Simulation summary

- aqueous conversion of [NiCl(H2O)5]²⁺ (octahedral, doublet) to [NiCl(H2O)5]²⁺ (octahedral, quartet): LC-ωPBE-D3(BJ)/SMD//B3LYP-D4 with no outer waters (remark: not checked against measurements; spin-contaminated) change in standard Gibbs free energy at 25 °C 7.9 kJ mol⁻¹
- aqueous conversion of [Pt(C5H7O2)(OH)3(H2O)2] (octahedral, singlet, ligand bound by 1 C) to [Pt(C5H7O2)(OH)3(H2O)] (octahedral, singlet, ligand bound by 2 carbonyl O), balanced by liquid water; ligand, in any protonation state: acetylacetonate: r2SCAN-D4/SMD//B3LYP-D4 with no outer waters (remark: not checked against measurements) change in standard Gibbs free energy at 25 °C -36.2 kJ mol⁻¹
- aqueous conversion of [Ge(C6H5O3)(OH)4]⁻ (octahedral, singlet, ligand bound by 1 carbonyl O and 1 phenolic O) to [Ge(C6H5O3)(OH)4]⁻ (trigonal bipyramidal, singlet, ligand bound by 1 phenolic O), ligand, in any protonation state: maltolate: ωB97M-V/SMD//B3LYP-D4 with 12 explicit outer waters and a learned potential's vibrations (remark: not checked against measurements; unsure by about 10 kJ/mol) change in standard Gibbs free energy at 25 °C 23.0 kJ mol⁻¹
- aqueous conversion of [SnCl2(H2O)] (trigonal pyramidal, singlet) to [SnCl2(H2O)2] (seesaw, singlet), stoichiometry completed with H₂O(l): r2SCAN-D4/SMD//B3LYP-D4 with no outer waters (remark: not checked against measurements) change in standard Gibbs free energy at 25 °C 1.3 kJ mol⁻¹
- the aqueous conversion of [Sb(O2)(OH)5]²⁻ (octahedral, singlet, ligand bound by 1 O) to [SbO(HO2)(OH)4]²⁻ (octahedral, singlet, ligand bound by 1 O, protonated at O), balanced by liquid water; ligand, in any protonation state: peroxide: r2SCAN-D4/SMD//B3LYP-D4 with no outer waters (remark: not checked against measurements) change in standard Gibbs free energy at 25 °C -1.1 kJ mol⁻¹
- aqueous conversion of [Ti(C2H3O3)(OH)(H2O)4]²⁺ (octahedral, singlet, ligand bound by 1 alcohol O, protonated at carboxyl O) to [TiO(C2H4O3)(H2O)4]²⁺ (octahedral, singlet, ligand bound by 1 carboxyl O, protonated at alcohol O and carboxyl O), balanced by liquid water; ligand, in any protonation state: glycolate: r2SCAN-D4/SMD//B3LYP-D4 with no outer waters (remark: not checked against measurements) change in standard Gibbs free energy at 25 °C 24.0 kJ mol⁻¹
- aqueous conversion of [Bi(C2H3O2)(OH)(H2O)4]⁺ (pentagonal pyramidal, singlet, ligand bound by 1 carboxyl O) to [Bi(C2H3O2)(OH)(H2O)2]⁺ (square pyramidal, singlet, ligand bound by 2 carboxyl O), balanced by liquid water; ligand, in any protonation state: acetate: PBE0-D3(BJ)/SMD//B3LYP-D4 with no outer waters (remark: not checked against measurements) change in standard Gibbs free energy at 25 °C -9.6 kJ mol⁻¹
- aqueous conversion of [Sc(SO4)(OH)(H2O)5] (pentagonal bipyramidal, singlet, ligand bound by 1 sulfuryl O) to [Sc(SO4)(OH)(H2O)3] (octahedral, singlet, ligand bound by 2 sulfuryl O), balanced by liquid water; ligand, in any protonation state: sulfate: r2SCAN-D4/SMD//B3LYP-D4 with no outer waters (remark: not checked against measurements) change in standard Gibbs free energy at 25 °C -7.3 kJ mol⁻¹